Compound & System & Functional & Remark & Surface reaction energy ΔE, each adsorbate in its own cell [eV] \\
\hline
RuO3* dissociation to RuO2* + O* on O/Ru(0001) with an initial coverage of 9.8 O atoms/nm² & 1.02 nm² of surface per periodic cell & r2SCAN+rVV10//rev-vdW-DF2 & this method puts whole depositions too far uphill & -0.20 \\